LiTiIrSn (F-43m); PBEsol; cell volume per atom: 15.2 A^3/atom
CaCo2O3 (Cmmm); r²SCAN; cell volume per atom: 12.0 A^3/atom
RuBi2O6 (C2/m), -0.8% biaxial strain in the (100) plane; SevenNet-0 (machine-learned potential); cell volume per atom: 13.8 A^3/atom
YAu3B2 (P6/mmm); HSE06; cell volume per atom: 15.4 A^3/atom
Ga3Al5P7As (R3m), +1.5% biaxial strain in the (0001) plane; GFN1-xTB (tight binding); cell volume per atom: 22.3 A^3/atom
LaPtAl (C2/m); PBEsol; cell volume per atom: 22.6 A^3/atom
TiAl7 (Fm-3m), -1% biaxial strain in the (001) plane; EAM (force field); cell volume per atom: 16.4 A^3/atom
SrCu4Sn2 (I4/mcm); HSE06; cell volume per atom: 18.9 A^3/atom
WNi5PtCu5 (Cm); PBEsol; cell volume per atom: 11.6 A^3/atom
Ti4InSiN2 (P-6m2); r²SCAN; cell volume per atom: 13.3 A^3/atom
MnRh2Pb4 (P4/mmm); r²SCAN (remark: not the ground state); cell volume per atom: 21.9 A^3/atom
thiourea (Pmc2_1); r2SCAN+D3(BJ)-ATM; cell volume per atom: 10.7 A^3/atom
manganese tribromide (R-3), spins ferromagnetic; r2SCAN+rVV10; cell volume per atom: 27.0 A^3/atom
C12H16HgN2S8 (C2/m); PET-OMAD-S+D3(BJ) (machine-learned potential); cell volume per atom: 12.8 A^3/atom
C7H5P (Pc), -0.5% uniaxial strain along [010]; HSE06+D3; cell volume per atom: 12.4 A^3/atom
MnPd8 (I4/mmm), spins alternating (101) planes; r²SCAN; cell volume per atom: 14.9 A^3/atom
Ru3IrGa4 (R-3m); SevenNet-l3i5 (machine-learned potential); cell volume per atom: 14.0 A^3/atom
Cs2NaZnF6 (Fm-3m); PET-MAD-S 1.6 (machine-learned potential); cell volume per atom: 16.4 A^3/atom
ScCsTe2O8 (P-3m1); r²SCAN; cell volume per atom: 20.4 A^3/atom
Mg5In (Amm2); r2SCAN+SOC; cell volume per atom: 22.6 A^3/atom
Cd3BeS3Se (P4/mmm); PBEsol; cell volume per atom: 19.0 A^3/atom
SnMo2Se4Te2 (Cm); r2SCAN+rVV10; cell volume per atom: 24.4 A^3/atom
Tl2InBi3 (P4/mmm); optB88-vdW; cell volume per atom: 32.7 A^3/atom
Ta7W (Cmmm), +2% uniaxial strain along [100]; PBEsol; cell volume per atom: 17.5 A^3/atom